Computed values

Within r2SCAN, the (100) surface of tetragonal ammonium copper trifluoride [I4/mcm] is found to have a surface energy of 0.1 J/m².
Within r2SCAN, the (103) surface of tetragonal niobium monosulfide [I4_1md] is found to have a surface energy of 1.2 J/m².
Within r2SCAN, the (111) surface of TiMoB3 [Cmcm] is found to have a surface energy of 2.9 J/m².
Within r2SCAN, the (10-11) surface of hexagonal TiTa2N3 [P6_3/mmc] is found to have a surface energy of 2.4 J/m².
Within r2SCAN, the (100) surface of cubic Ti15W17 [Fm-3m] is found to have a surface energy of 2.9 J/m².
Within r2SCAN, the (10-11) surface of trigonal Li13InNb14O28 [P3] (remark: may be polar) is found to have a surface energy of 1.5 J/m².
The (10-1) surface of triclinic Sr16Ge3As2Te7 [P1] was studied in r2SCAN+rVV10, where its surface energy equals 0.7 J/m².
The (104) surface of tetragonal ZnPdSe2 [P4_2/mmc] was studied in r2SCAN, where its surface energy equals 0.6 J/m².
The (100) surface of tetragonal NiSb2O4 [P4_2/mbc] was studied in r2SCAN+U, where its surface energy equals 0.5 J/m².
The (11-26) surface of rhombohedral Ag2Ta4O11 [R-3c] was studied in r2SCAN, where its surface energy equals 1.2 J/m².
The (051) surface of NiPt2Si6 [Immm] (no spin) was studied in r2SCAN, where its surface energy equals 0.9 J/m².
The (211) surface of cubic Ti4Re2O [Fd-3m] was studied in r2SCAN, where its surface energy equals 2.4 J/m².